compound & space group & case & theory & remark & energy of the lowest plasmon for the best-conducting or the mean polarisation [eV] \\
\hline
orthorhombic BaIrIn$_{4}$ & No. 51 & - & r2SCAN, for the best-conducting or the mean polarisation & above a zero of ε1 at 0.83 eV that is too damped to count & 11.67 \\
orthorhombic HoMnAl & No. 74 & - & r2SCAN, for the best-conducting or the mean polarisation & above a zero of ε1 at 4.02 eV that is too damped to count & 14.65 \\
cubic Bi$_{12}$WO$_{20}$ & No. 197 & - & r2SCAN, for the best-conducting or the mean polarisation & above a zero of ε1 at 1.02 eV that is too damped to count & 10.92 \\
NbS & P-6m2 & - & r2SCAN, for the best-conducting or the mean polarisation & - & 1.83 \\
thiospinel CuIr2S4 & Fd-3m & wavelength: 633, thickness: 10 & r2SCAN+rVV10, for the best-conducting or the mean polarisation & - & 1.04 \\
hexagonal Mg$_{3}$PtAl$_{3}$Ge$_{2}$ & No. 189 & wavelength: 532, thickness: 10 & PBEsol, for the best-conducting or the mean polarisation & above a zero of ε1 at 0.87 eV that is too damped to count & 15.81 \\
tetragonal Fe$_{2}$Zn$_{3}$ & No. 139 & - & r2SCAN, for the best-conducting or the mean polarisation & - & 14.82 \\
tetragonal NiCuAl & No. 99 & - & r2SCAN, for the best-conducting or the mean polarisation & above a zero of ε1 at 3.72 eV that is too damped to count & 16.63 \\
trigonal Sc$_{3}$SeS$_{2}$ & No. 164 & - & r2SCAN, for the best-conducting or the mean polarisation & - & 2.71 \\
rock-salt DyBi & - & - & r2SCAN, for the best-conducting or the mean polarisation & above a zero of ε1 at 0.55 eV that is too damped to count & 12.91 \\
Pd3Se2 & R32 & - & r2SCAN, for the best-conducting or the mean polarisation & above a zero of ε1 at 0.47 eV that is too damped to count & 15.00 \\
orthorhombic TiW$_{5}$ & No. 65 & - & r2SCAN+D4, for the best-conducting or the mean polarisation & above a zero of ε1 at 2.21 eV that is too damped to count & 15.80 \\